otherwise uncovered Si(001)-2×1 surface, one Ge atom buried just below the reacting site, reaction GeH3* → GeH2* + H* (decomposition of an adsorbed fragment; the group's H moves to a surface Si atom that is two bonds from its site) at the two atoms of one dimer (Si-GeH3 and Si-H), 2.36 nm² cell / HSE06-D3(BJ)//r²SCAN+rVV10 (remark: not checked against measurements) / reaction energy ΔE 0.50 eV / ΔEr (product at best site found) -1.02 eV